[r2SCAN] Nb4AlC2As in P-6m2: 4d orbital population per Nb atom (occupied states) = 4.1, occupied Nb 4d band centre relative to EF = -3.42 eV, 3p orbital population per Al atom (occupied states) = 2.1, occupied Al 3p band centre relative to EF = -2.87 eV, 2p orbital population per C atom (occupied states) = 3.1, occupied C 2p band centre relative to EF = -4.70 eV
[r2SCAN] La₃NiAu₃ in Imm2: 5d orbital population per La atom (occupied states) = 2.2, occupied La 5d band centre relative to EF = -2.33 eV, 4f orbital population per La atom (occupied states) = 0.2, occupied La 4f band centre relative to EF = -2.15 eV, 3d orbital population per Ni atom (occupied states) = 8.9, occupied Ni 3d band centre relative to EF = -1.58 eV